Relaxed structures from a DFT study of Co on C's site at the 90° Shockley partial in C (Fd-3m)

They can include metastable forms and reference structures, such as a clean host or a free molecule. Learned potentials proposed many of the starting structures, and made any amorphous part.

The defect in the dipole's cell (C575Co, net moment 1 μB), relaxed in r2SCAN:
576
Lattice="12.3639 -12.4029 0.0097 13.8274 12.4029 -0.0127 0 0 10.0687" pbc="T T T"
C 12.92 -10.565 0.014
C 14.333 -10.034 0.016
C 9.909 -8.52 0.012
C 14.275 -8.491 0.011
C 11.36 -7.99 0.011
C 15.699 -7.96 0.008
C 6.925 -6.462 0.013
C 11.339 -6.439 0.009
C 15.686 -6.435 0.007
C 8.396 -5.926 0.004
C 12.798 -5.924 0.009
C 12.819 -4.38 0.008
C 17.146 -4.411 0.006
C 14.286 -3.875 0.007
C 18.592 -3.926 0.017
C 5.402 -3.848 0.003
C 9.897 -3.842 0.006
C 18.63 -2.398 0.026
C 9.96 -2.289 0.008
C 14.357 -2.333 0.006
C 2.358 -1.812 0.013
C 11.479 -1.792 0.008
C 15.83 -1.84 -0.001
C 2.192 -0.244 0.03
C 11.631 -0.247 0.018
C 0.702 0.269 0.013
C 4.978 0.318 0.045
C 13.119 0.255 0.005
C 13.257 1.799 0.008
C 22.367 1.765 0.005
C 4.831 1.893 0.006
C 8.998 1.928 0.018
C 19.261 2.226 0.035
C 14.75 2.301 0.006
C 23.805 2.335 0.003
C 10.432 2.374 0.008
C 14.822 3.847 0.009
C 19.272 3.812 0.017
C 10.486 3.9 0.006
C 11.934 4.391 0.005
C 16.308 4.358 0.006
C 20.759 4.351 0.007
C 7.636 5.947 -0.003
C 11.955 5.924 0.004
C 16.327 5.919 0.005
C 9.078 6.436 0.01
C 13.403 6.437 0.004
C 17.796 6.442 0.005
C 9.074 7.947 0.021
C 13.383 7.983 -0.007
C 17.77 8.009 -0.002
C 10.5 8.464 -0.006
C 14.821 8.507 -0.005
C 14.754 10.056 -0.006
C 20.071 -1.933 0.113
C 8.776 0.446 0.174
C 20.401 -0.454 0.407
C 7.273 0.457 0.843
C 21.891 -0.443 1.084
C 6.945 1.944 1.139
C 7.663 -3.813 1.234
C 7.674 -2.233 1.203
C 9.264 -1.741 1.25
C 18.1 -0.323 1.233
C 15.301 0.231 1.24
C 24.733 0.256 1.241
C 8.326 2.474 1.249
C 5.479 4.458 1.23
C 14.128 5.923 1.247
C 12.647 8.498 1.25
C 12.585 10.044 1.243
C 13.999 10.574 1.249
C 10.746 -10.58 1.266
C 12.172 -10.046 1.27
C 12.105 -8.501 1.269
C 16.423 -8.469 1.261
C 9.147 -8.024 1.27
C 13.542 -7.979 1.269
C 9.13 -6.448 1.266
C 13.524 -6.439 1.267
C 17.839 -6.44 1.253
C 19.28 -5.956 1.263
C 6.184 -5.939 1.27
C 10.603 -5.925 1.268
C 14.97 -5.925 1.266
C 19.288 -4.457 1.275
C 10.618 -4.365 1.267
C 14.992 -4.392 1.265
C 6.172 -4.347 1.259
C 20.718 -3.967 1.31
C 12.103 -3.861 1.268
C 16.444 -3.896 1.264
C 20.715 -2.47 1.347
C 16.506 -2.36 1.262
C 3.129 -2.319 1.273
C 12.172 -2.316 1.269
C 17.956 -1.883 1.269
C 22.111 -1.939 1.255
C 4.589 -1.76 1.282
C 13.664 -1.811 1.264
C 13.801 -0.269 1.257
C 4.434 -0.198 1.342
C 9.517 -0.191 1.312
C 2.889 0.295 1.302
C 10.975 0.28 1.284
C 19.905 1.696 1.335
C 11.103 1.829 1.27
C 15.455 1.771 1.255
C 2.71 1.858 1.267
C 21.535 2.222 1.269
C 12.569 2.324 1.267
C 16.984 2.269 1.256
C 4.098 2.404 1.258
C 17.039 3.828 1.26
C 21.494 3.82 1.262
C 12.638 3.867 1.264
C 8.345 3.959 1.258
C 18.535 4.336 1.274
C 9.784 4.425 1.263
C 14.107 4.371 1.262
C 9.797 5.936 1.266
C 18.543 5.923 1.263
C 11.236 6.44 1.262
C 15.593 6.44 1.257
C 11.223 7.969 1.258
C 15.567 7.996 1.255
C 17.021 8.529 1.256
C 13.849 12.144 1.251
C 19.552 0.156 1.469
C 7.37 -0.159 2.317
C 22.484 0.206 2.438
C 6.204 2.47 2.434
C 12.923 -10.562 2.528
C 14.334 -10.031 2.532
C 9.904 -8.525 2.526
C 14.275 -8.491 2.527
C 11.359 -7.992 2.527
C 15.699 -7.967 2.524
C 6.921 -6.464 2.528
C 11.338 -6.44 2.526
C 15.686 -6.442 2.523
C 8.392 -5.923 2.521
C 12.798 -5.925 2.526
C 17.122 -5.939 2.517
C 12.819 -4.381 2.525
C 17.137 -4.429 2.523
C 8.396 -4.339 2.512
C 18.575 -3.963 2.526
C 14.285 -3.875 2.523
C 5.434 -3.817 2.522
C 9.891 -3.836 2.526
C 18.595 -2.479 2.536
C 22.819 -2.395 2.52
C 9.944 -2.279 2.531
C 14.355 -2.334 2.521
C 5.391 -2.218 2.514
C 2.35 -1.811 2.525
C 11.473 -1.788 2.532
C 15.82 -1.838 2.517
C 7.02 -1.698 2.45
C 15.949 -0.291 2.504
C 24.025 -0.277 2.471
C 2.187 -0.241 2.536
C 11.624 -0.246 2.547
C 17.407 0.184 2.474
C 0.707 0.273 2.517
C 13.122 0.256 2.531
C 17.662 1.733 2.537
C 13.26 1.799 2.524
C 22.334 1.766 2.501
C 4.806 1.943 2.525
C 8.966 1.877 2.517
C 14.756 2.296 2.515
C 23.795 2.326 2.508
C 10.416 2.351 2.525
C 14.83 3.833 2.511
C 10.477 3.889 2.522
C 6.2 3.966 2.471
C 20.757 4.348 2.526
C 11.931 4.386 2.522
C 16.315 4.356 2.517
C 7.629 4.454 2.508
C 11.952 5.921 2.519
C 16.346 5.922 2.507
C 7.631 5.954 2.516
C 9.07 6.438 2.524
C 13.404 6.436 2.501
C 17.809 6.448 2.515
C 9.073 7.945 2.54
C 13.38 7.994 2.508
C 17.781 8.027 2.513
C 10.493 8.475 2.519
C 14.817 8.51 2.509
C 14.751 10.059 2.507
C 11.837 10.576 2.49
C 19.975 -1.945 2.645
C 8.823 0.316 2.554
C 19.252 2.23 2.582
C 19.266 3.811 2.552
C 5.028 0.446 2.696
C 19.649 -0.46 2.942
C 6.519 0.453 3.375
C 18.147 -0.452 3.612
C 21.941 -0.312 3.736
C 24.726 0.259 3.748
C 6.847 1.932 3.67
C 14.196 5.864 3.658
C 12.626 8.561 3.742
C 12.57 10.085 3.736
C 10.737 -10.582 3.78
C 12.168 -10.048 3.786
C 12.103 -8.503 3.786
C 16.422 -8.463 3.788
C 9.157 -8.007 3.786
C 13.541 -7.981 3.786
C 9.136 -6.442 3.782
C 13.523 -6.441 3.785
C 17.841 -6.439 3.774
C 6.181 -5.941 3.786
C 10.605 -5.921 3.784
C 14.967 -5.928 3.783
C 19.281 -5.949 3.786
C 6.169 -4.351 3.779
C 10.621 -4.365 3.783
C 14.989 -4.398 3.783
C 19.29 -4.446 3.795
C 20.722 -3.956 3.816
C 12.105 -3.861 3.783
C 16.436 -3.906 3.78
C 7.657 -3.815 3.77
C 16.491 -2.382 3.779
C 20.714 -2.45 3.85
C 3.12 -2.324 3.778
C 12.177 -2.316 3.785
C 7.666 -2.23 3.752
C 17.924 -1.934 3.768
C 22.086 -1.887 3.775
C 4.557 -1.76 3.777
C 13.667 -1.81 3.781
C 9.225 -1.742 3.809
C 13.805 -0.266 3.784
C 4.286 -0.189 3.839
C 15.294 0.235 3.77
C 2.84 0.293 3.804
C 10.926 0.285 3.818
C 11.093 1.827 3.789
C 15.448 1.777 3.78
C 2.706 1.863 3.784
C 12.567 2.323 3.782
C 16.967 2.28 3.778
C 21.582 2.294 3.791
C 4.098 2.421 3.785
C 8.289 2.391 3.759
C 17.033 3.835 3.781
C 21.524 3.849 3.782
C 8.326 3.921 3.766
C 12.637 3.865 3.778
C 18.528 4.345 3.792
C 9.771 4.404 3.777
C 14.117 4.355 3.767
C 5.483 4.455 3.751
C 9.773 5.928 3.772
C 18.537 5.925 3.781
C 11.214 6.435 3.769
C 15.607 6.432 3.761
C 11.214 7.974 3.77
C 15.563 7.998 3.765
C 17.016 8.525 3.77
C 14 10.589 3.759
C 13.855 12.152 3.755
C 9.37 -0.197 3.858
C 20.128 1.724 3.857
C 20.494 0.178 3.987
C 6.426 -0.178 4.83
C 12.92 -10.562 5.048
C 9.908 -8.52 5.046
C 14.275 -8.49 5.046
C 11.36 -7.99 5.046
C 15.699 -7.96 5.043
C 6.921 -6.463 5.047
C 11.339 -6.438 5.044
C 15.687 -6.435 5.042
C 8.394 -5.926 5.038
C 12.798 -5.924 5.043
C 17.128 -5.929 5.036
C 12.819 -4.38 5.043
C 17.146 -4.411 5.041
C 8.4 -4.349 5.028
C 14.286 -3.874 5.041
C 5.4 -3.849 5.037
C 9.897 -3.843 5.04
C 22.819 -2.411 5.03
C 5.341 -2.292 5.027
C 9.96 -2.289 5.043
C 14.356 -2.332 5.04
C 2.365 -1.796 5.047
C 11.479 -1.791 5.042
C 15.829 -1.838 5.032
C 6.795 -1.725 4.962
C 15.998 -0.297 5.003
C 24.078 -0.273 5.01
C 17.553 0.188 4.963
C 22.634 0.199 4.977
C 0.703 0.275 5.047
C 13.119 0.256 5.039
C 17.701 1.734 5.012
C 13.258 1.801 5.042
C 22.366 1.766 5.04
C 4.831 1.893 5.04
C 14.752 2.302 5.038
C 23.804 2.335 5.037
C 6.205 2.45 4.967
C 10.425 2.365 5.042
C 14.83 3.842 5.044
C 10.474 3.882 5.041
C 6.196 3.955 5.001
C 7.629 4.443 5.023
C 11.919 4.377 5.04
C 16.31 4.354 5.04
C 20.757 4.351 5.04
C 7.633 5.947 5.032
C 11.822 5.878 5.031
C 16.33 5.909 5.039
C 9.072 6.438 5.044
C 17.794 6.438 5.039
C 17.766 8.008 5.031
C 13.342 8.23 4.987
C 10.495 8.47 5.027
C 14.823 8.544 5.02
C 14.767 10.086 5.027
C 11.844 10.566 5.016
C 14.333 -10.032 5.05
C 18.592 -3.926 5.052
C 18.631 -2.397 5.061
C 20.072 -1.933 5.148
C 2.197 -0.235 5.065
C 11.631 -0.247 5.052
C 4.978 0.318 5.08
C 8.993 1.922 5.053
C 19.259 2.227 5.068
C 19.27 3.812 5.051
Co 13.452 6.506 5.105
C 9.071 7.949 5.056
C 8.773 0.442 5.209
C 20.401 -0.453 5.442
C 7.271 0.455 5.878
C 21.892 -0.441 6.12
C 7.674 -2.233 6.238
C 6.944 1.942 6.173
C 10.745 -10.58 6.303
C 12.172 -10.046 6.306
C 12.105 -8.501 6.304
C 16.423 -8.469 6.295
C 9.147 -8.024 6.304
C 13.542 -7.979 6.304
C 9.129 -6.449 6.3
C 13.524 -6.439 6.302
C 17.839 -6.439 6.289
C 19.281 -5.956 6.3
C 6.182 -5.939 6.305
C 10.602 -5.925 6.302
C 14.97 -5.925 6.3
C 19.289 -4.456 6.31
C 10.618 -4.365 6.301
C 14.992 -4.392 6.299
C 6.169 -4.348 6.294
C 20.718 -3.966 6.346
C 12.103 -3.861 6.302
C 16.444 -3.895 6.298
C 7.662 -3.814 6.268
C 16.506 -2.359 6.296
C 3.128 -2.318 6.308
C 12.172 -2.315 6.303
C 17.956 -1.883 6.303
C 22.112 -1.938 6.292
C 4.588 -1.761 6.317
C 13.664 -1.811 6.298
C 9.264 -1.741 6.284
C 13.801 -0.268 6.292
C 18.1 -0.323 6.267
C 9.515 -0.193 6.347
C 15.301 0.233 6.276
C 2.889 0.298 6.338
C 10.974 0.278 6.319
C 24.733 0.256 6.28
C 11.101 1.825 6.306
C 15.455 1.771 6.293
C 2.71 1.859 6.303
C 21.534 2.222 6.304
C 12.568 2.321 6.304
C 16.984 2.268 6.292
C 4.099 2.405 6.293
C 8.325 2.472 6.284
C 17.04 3.826 6.298
C 21.493 3.82 6.296
C 12.64 3.859 6.307
C 8.343 3.957 6.294
C 14.132 4.322 6.337
C 18.534 4.335 6.31
C 9.78 4.421 6.3
C 5.48 4.459 6.265
C 9.78 5.936 6.311
C 18.54 5.921 6.301
C 11.216 6.439 6.303
C 15.618 6.417 6.32
C 11.215 7.977 6.29
C 15.558 7.991 6.293
C 12.631 8.539 6.288
C 17.017 8.525 6.29
C 12.575 10.07 6.296
C 13.999 10.583 6.288
C 13.85 12.149 6.287
C 20.716 -2.47 6.383
C 4.434 -0.197 6.377
C 19.904 1.696 6.369
C 19.552 0.156 6.503
C 14.239 5.791 6.471
C 7.37 -0.16 7.352
C 8.396 -4.339 7.546
C 5.39 -2.219 7.549
C 7.02 -1.699 7.485
C 15.949 -0.292 7.539
C 24.028 -0.281 7.517
C 17.407 0.183 7.51
C 22.486 0.205 7.476
C 22.335 1.765 7.536
C 23.795 2.325 7.544
C 6.204 2.47 7.47
C 6.2 3.965 7.507
C 7.629 4.453 7.544
C 13.385 7.98 7.539
C 14.817 8.503 7.545
C 14.75 10.055 7.544
C 11.841 10.567 7.544
C 12.923 -10.563 7.565
C 14.334 -10.031 7.568
C 9.904 -8.525 7.561
C 14.275 -8.492 7.562
C 11.359 -7.993 7.561
C 15.699 -7.967 7.559
C 6.921 -6.464 7.563
C 11.338 -6.441 7.56
C 15.685 -6.442 7.558
C 8.393 -5.923 7.556
C 12.798 -5.925 7.56
C 17.122 -5.939 7.552
C 12.819 -4.381 7.559
C 17.137 -4.429 7.557
C 18.575 -3.963 7.561
C 14.285 -3.875 7.558
C 5.433 -3.818 7.557
C 9.891 -3.836 7.56
C 18.595 -2.479 7.571
C 22.82 -2.398 7.559
C 9.944 -2.279 7.565
C 14.355 -2.334 7.555
C 2.35 -1.814 7.561
C 11.472 -1.788 7.567
C 15.82 -1.838 7.552
C 2.186 -0.242 7.57
C 11.624 -0.247 7.582
C 0.707 0.271 7.554
C 8.822 0.316 7.588
C 13.122 0.254 7.567
C 17.663 1.732 7.573
C 13.261 1.794 7.563
C 4.806 1.942 7.56
C 8.965 1.876 7.552
C 19.253 2.229 7.618
C 10.416 2.349 7.56
C 14.761 2.282 7.569
C 14.837 3.806 7.58
C 19.267 3.811 7.588
C 10.477 3.887 7.558
C 16.32 4.347 7.564
C 20.757 4.347 7.561
C 11.931 4.381 7.558
C 11.953 5.914 7.557
C 16.356 5.917 7.572
C 7.632 5.953 7.557
C 9.071 6.437 7.569
C 13.409 6.417 7.58
C 17.814 6.445 7.564
C 9.074 7.944 7.579
C 17.78 8.025 7.55
C 10.495 8.472 7.555
C 19.975 -1.946 7.68
C 5.028 0.446 7.731
C 19.649 -0.46 7.977
C 6.519 0.453 8.41
C 18.147 -0.453 8.647
C 6.848 1.932 8.705
C 10.738 -10.584 8.816
C 12.168 -10.049 8.821
C 12.103 -8.504 8.821
C 16.421 -8.464 8.822
C 9.158 -8.007 8.821
C 13.541 -7.981 8.821
C 9.137 -6.442 8.816
C 13.522 -6.441 8.819
C 17.841 -6.439 8.809
C 6.185 -5.941 8.823
C 10.605 -5.921 8.818
C 14.967 -5.929 8.817
C 19.281 -5.95 8.823
C 6.171 -4.351 8.814
C 10.621 -4.365 8.817
C 14.989 -4.398 8.817
C 19.29 -4.447 8.83
C 12.105 -3.861 8.818
C 16.436 -3.906 8.815
C 7.658 -3.815 8.804
C 16.491 -2.383 8.814
C 3.119 -2.329 8.813
C 12.177 -2.317 8.819
C 7.666 -2.23 8.786
C 17.924 -1.934 8.802
C 22.088 -1.891 8.811
C 4.556 -1.762 8.812
C 13.667 -1.812 8.816
C 9.225 -1.742 8.844
C 13.805 -0.269 8.82
C 21.942 -0.315 8.772
C 15.295 0.229 8.809
C 2.839 0.289 8.839
C 24.728 0.254 8.785
C 11.094 1.828 8.824
C 15.45 1.767 8.823
C 2.705 1.861 8.82
C 12.567 2.32 8.819
C 16.969 2.276 8.817
C 21.583 2.293 8.825
C 4.098 2.42 8.82
C 8.29 2.393 8.793
C 17.037 3.832 8.821
C 21.525 3.849 8.816
C 8.328 3.922 8.802
C 12.638 3.863 8.818
C 18.532 4.344 8.83
C 9.775 4.406 8.814
C 14.109 4.361 8.823
C 5.482 4.455 8.786
C 9.791 5.926 8.819
C 14.131 5.916 8.836
C 18.544 5.925 8.821
C 11.235 6.431 8.812
C 15.595 6.435 8.818
C 11.223 7.959 8.806
C 15.565 7.991 8.806
C 12.648 8.492 8.799
C 17.017 8.523 8.806
C 12.588 10.041 8.798
C 14.002 10.571 8.8
C 13.854 12.142 8.792
C 20.723 -3.957 8.852
C 20.714 -2.451 8.885
C 4.285 -0.191 8.874
C 9.37 -0.196 8.893
C 10.926 0.285 8.853
C 20.129 1.723 8.891
C 20.494 0.177 9.022
C 6.427 -0.178 9.864
C 6.796 -1.724 9.996
C 15.999 -0.302 10.039
C 24.082 -0.281 10.044
C 17.555 0.187 9.998
C 22.635 0.195 10.011
C 17.703 1.732 10.047
C 6.206 2.45 10.002
C 6.196 3.955 10.035
C 17.127 -5.93 10.07
C 8.401 -4.348 10.062
C 22.823 -2.417 10.064
C 5.342 -2.291 10.062
C 7.63 4.443 10.058
C 11.852 10.548 10.052
